First-principles data

Ag4 Ba2 Ga3 Sn1 in P4̄m2 / r2SCAN / reflectivity for light of wavelength 450 nm: 56 % / reflectivity for light of wavelength 550 nm: 66 % / reflectivity for light of wavelength 633 nm: 66 % / reflectivity for light of wavelength 650 nm: 66 %
Ca2 In1 Zn3 in Fmmm / r2SCAN / reflectivity for light of wavelength 450 nm: 55 % / reflectivity for light of wavelength 550 nm: 64 % / reflectivity for light of wavelength 633 nm: 73 % / reflectivity for light of wavelength 650 nm: 76 %
Ni1 Y2 Zn3 in Pmm2 / r2SCAN / reflectivity for light of wavelength 450 nm: 57 % / reflectivity for light of wavelength 550 nm: 60 % / reflectivity for light of wavelength 633 nm: 67 % / reflectivity for light of wavelength 650 nm: 68 %
In2 La2 Pd3 Pt1 in P3m1 / r2SCAN / reflectivity for light of wavelength 450 nm: 40 % / reflectivity for light of wavelength 550 nm: 34 % / reflectivity for light of wavelength 633 nm: 54 % / reflectivity for light of wavelength 650 nm: 57 %
P3 Pd1 Sr2 Zn2 in P6₃/mmc / r2SCAN / reflectivity for light of wavelength 450 nm: 34 % / reflectivity for light of wavelength 550 nm: 30 % / reflectivity for light of wavelength 633 nm: 32 % / reflectivity for light of wavelength 650 nm: 32 %
Al2 Pd1 Pt9 in P4/mmm / r2SCAN / reflectivity for light of wavelength 450 nm: 62 % / reflectivity for light of wavelength 550 nm: 65 % / reflectivity for light of wavelength 633 nm: 65 % / reflectivity for light of wavelength 650 nm: 65 %
V3Cr8Al in P3m1 / r2SCAN / reflectivity for light of wavelength 450 nm: 63 % / reflectivity for light of wavelength 550 nm: 63 % / reflectivity for light of wavelength 633 nm: 61 % / reflectivity for light of wavelength 650 nm: 61 %
Cu3 S4 Sb1 in P4̄3m / r2SCAN / reflectivity for light of wavelength 450 nm: 27 % / reflectivity for light of wavelength 550 nm: 26 % / reflectivity for light of wavelength 633 nm: 27 % / reflectivity for light of wavelength 650 nm: 27 %
Ag1 Ba2 Sn6 in P3̄m1 / r2SCAN / reflectivity for light of wavelength 450 nm: 60 % / reflectivity for light of wavelength 550 nm: 61 % / reflectivity for light of wavelength 633 nm: 61 % / reflectivity for light of wavelength 650 nm: 61 %
In1 Ir1 Sc1 in P6̄2m / r2SCAN / reflectivity for light of wavelength 450 nm: 50 % / reflectivity for light of wavelength 550 nm: 46 % / reflectivity for light of wavelength 633 nm: 43 % / reflectivity for light of wavelength 650 nm: 41 %
Ba4Nb14O23 in Cmmm / r2SCAN / reflectivity for light of wavelength 450 nm: 29 % / reflectivity for light of wavelength 550 nm: 36 % / reflectivity for light of wavelength 633 nm: 38 % / reflectivity for light of wavelength 650 nm: 38 %
Al1 Rh2 Zn1 in Fm3̄m / r2SCAN / reflectivity for light of wavelength 450 nm: 52 % / reflectivity for light of wavelength 550 nm: 50 % / reflectivity for light of wavelength 633 nm: 51 % / reflectivity for light of wavelength 650 nm: 52 %
N1 Sc2 Sn2 Y2 in I4/mmm / r2SCAN / reflectivity for light of wavelength 450 nm: 35 % / reflectivity for light of wavelength 550 nm: 48 % / reflectivity for light of wavelength 633 nm: 47 % / reflectivity for light of wavelength 650 nm: 47 %
Y3Ga4Ge2 in C2/m / r2SCAN / reflectivity for light of wavelength 450 nm: 48 % / reflectivity for light of wavelength 550 nm: 53 % / reflectivity for light of wavelength 633 nm: 53 % / reflectivity for light of wavelength 650 nm: 53 %
Al1 Co1 Cu1 Nb1 in F4̄3m / r2SCAN / reflectivity for light of wavelength 450 nm: 49 % / reflectivity for light of wavelength 550 nm: 51 % / reflectivity for light of wavelength 633 nm: 58 % / reflectivity for light of wavelength 650 nm: 58 %
Ag1 Sn1 Sr2 in Fm3̄m / r2SCAN / reflectivity for light of wavelength 450 nm: 58 % / reflectivity for light of wavelength 550 nm: 42 % / reflectivity for light of wavelength 633 nm: 51 % / reflectivity for light of wavelength 650 nm: 52 %
Ge1 Lu1 Pt1 in Pnma / r2SCAN / reflectivity for light of wavelength 450 nm: 41 % / reflectivity for light of wavelength 550 nm: 44 % / reflectivity for light of wavelength 633 nm: 42 % / reflectivity for light of wavelength 650 nm: 42 %
6R-CaSi₂ / r2SCAN / reflectivity for light of wavelength 450 nm: 46 % / reflectivity for light of wavelength 550 nm: 43 % / reflectivity for light of wavelength 633 nm: 40 % / reflectivity for light of wavelength 650 nm: 40 %
Mn4 Nb1 P2 in P4₂/mnm / r2SCAN / reflectivity for light of wavelength 450 nm: 53 % / reflectivity for light of wavelength 550 nm: 52 % / reflectivity for light of wavelength 633 nm: 54 % / reflectivity for light of wavelength 650 nm: 54 %
La1 P1 Sb2 in Pm / r2SCAN+rVV10 / reflectivity for light of wavelength 450 nm: 48 % / reflectivity for light of wavelength 550 nm: 52 % / reflectivity for light of wavelength 633 nm: 57 % / reflectivity for light of wavelength 650 nm: 57 %
Ba10As4O3 in I4/mmm / r2SCAN+rVV10 / reflectivity for light of wavelength 450 nm: 32 % / reflectivity for light of wavelength 550 nm: 28 % / reflectivity for light of wavelength 633 nm: 22 % / reflectivity for light of wavelength 650 nm: 21 %
Rh4Pt2In2B in I4/mmm / r2SCAN / reflectivity for light of wavelength 450 nm: 59 % / reflectivity for light of wavelength 550 nm: 66 % / reflectivity for light of wavelength 633 nm: 63 % / reflectivity for light of wavelength 650 nm: 63 %
Al3 Mg1 Y2 in P6₃/mmc / r2SCAN / reflectivity for light of wavelength 450 nm: 55 % / reflectivity for light of wavelength 550 nm: 57 % / reflectivity for light of wavelength 633 nm: 57 % / reflectivity for light of wavelength 650 nm: 57 %
In1 Nb1 Rh1 in Immm / r2SCAN / reflectivity for light of wavelength 450 nm: 57 % / reflectivity for light of wavelength 550 nm: 58 % / reflectivity for light of wavelength 633 nm: 59 % / reflectivity for light of wavelength 650 nm: 60 %
Hf2 Mn1 Pt1 in P4/mmm / r2SCAN / reflectivity for light of wavelength 450 nm: 53 % / reflectivity for light of wavelength 550 nm: 53 % / reflectivity for light of wavelength 633 nm: 51 % / reflectivity for light of wavelength 650 nm: 50 %
C1 S1 Sc4 in Imma / r2SCAN / reflectivity for light of wavelength 450 nm: 32 % / reflectivity for light of wavelength 550 nm: 39 % / reflectivity for light of wavelength 633 nm: 41 % / reflectivity for light of wavelength 650 nm: 41 %
Ca2Au3Ga4Sb in P-4m2 / r2SCAN / reflectivity for light of wavelength 450 nm: 58 % / reflectivity for light of wavelength 550 nm: 54 % / reflectivity for light of wavelength 633 nm: 60 % / reflectivity for light of wavelength 650 nm: 60 %
Mo4 Ta2 Ti1 W2 in C2/m / r2SCAN / reflectivity for light of wavelength 450 nm: 56 % / reflectivity for light of wavelength 550 nm: 57 % / reflectivity for light of wavelength 633 nm: 59 % / reflectivity for light of wavelength 650 nm: 59 %
La7 N2 Sn3 in Cmmm / r2SCAN / reflectivity for light of wavelength 450 nm: 45 % / reflectivity for light of wavelength 550 nm: 46 % / reflectivity for light of wavelength 633 nm: 47 % / reflectivity for light of wavelength 650 nm: 47 %
La3 Pd1 Pt2 in R3̄c / r2SCAN / reflectivity for light of wavelength 450 nm: 34 % / reflectivity for light of wavelength 550 nm: 42 % / reflectivity for light of wavelength 633 nm: 50 % / reflectivity for light of wavelength 650 nm: 52 %
Cr5 Ti1 in Cmmm / r2SCAN / reflectivity for light of wavelength 450 nm: 49 % / reflectivity for light of wavelength 550 nm: 51 % / reflectivity for light of wavelength 633 nm: 55 % / reflectivity for light of wavelength 650 nm: 56 %
BaPtAu3 in P63/mmc / r2SCAN / reflectivity for light of wavelength 450 nm: 44 % / reflectivity for light of wavelength 550 nm: 45 % / reflectivity for light of wavelength 633 nm: 48 % / reflectivity for light of wavelength 650 nm: 49 %